- Al₃Cu (space group Pmmn, no. 59): DFT-PBEsol density of states within about 0.2 eV of the Fermi level 0.305 states/eV per atom
- In₂CuSnAu₂ (space group P4̄m2, no. 115): DFT-HSE06 (remark: without LO-TO splitting) highest zone-center phonon frequency 156 cm-1
- Fe₂CrSi (space group I4/mmm, no. 139): optPBE-vdW density of states within about 0.4 eV of the Fermi level 1.032 states/eV per atom, spin polarisation near the Fermi level 78.14 %, largest spin moment on one atom 1.334 μB
- AlTa (space group Immm, no. 71): MS2 volume 17.1 Å³/atom
- LaNiCuGa (space group R3m), +3% uniaxial strain along [1-100]: MS1 density of states within about 0.2 eV of the Fermi level 0.675 states/eV per atom, mean Fermi velocity 4.038 10⁵ m/s
- HfNbC2 (space group P-6m2): HISS density of states within about 0.2 eV of the Fermi level 0.212 states/eV per atom, mean Fermi velocity 7.707 10⁵ m/s
- B3AlP2Sb2 (space group P3m1): r²SCAN+SOC volume 17.1 Å³/atom
- WYN₃ (space group R3c, no. 161): DFT-r2SCAN lattice constant a 5.544 Å, lattice constant c 13.78 Å, density 8.552 g/cm³, mean distance to the nearest neighbour 1.971 Å
- Zn₃PbSe₄ (space group P4̄3m, no. 215): DFT-HSE06 formation energy -0.65 eV/atom
- Sc2AsS (space group P63/mmc): PET-OMat-S (machine-learned potential) volume 19.6 Å³/atom
- chalcopyrite BeSiAs₂: DFT-PBEsol elastic constant C44 71.41 GPa, highest zone-centre vibration of the computed cell 558.6 cm⁻¹, Poisson's ratio (Hill average) 0.213, longitudinal speed of sound in a polycrystal 6.226 km/s, transverse speed of sound in a polycrystal 3.759 km/s, elastic Debye temperature 465.1 K
- InHI (space group Immm, no. 71): DFT-PBEsol density 4.687 g/cm³, mean distance to the nearest neighbour 2.341 Å, lattice constant a 4.716 Å, lattice constant b 4.822 Å, mean distance from the I site to its 9 nearest neighbours 3.369 Å
- AlB₅P₅As (space group Pm, no. 6): GFN1-xTB (tight binding) lowest optical phonon at the zone centre (negative if imaginary) -57.29 cm⁻¹
- MgCaRb₂Sb₂ (space group P4̄m2, no. 115): DFT (LDA) calculated band gap 1.26 eV
- GaAlMgO₄ (space group Imma, no. 74): GW (G₀W₀@HSE06) calculated smallest direct gap 6.568 eV
- GeSi5 (space group I-4m2), -3% uniaxial strain along [110], other dimensions held: DFT-r2SCAN calculated smallest direct gap 0.695 eV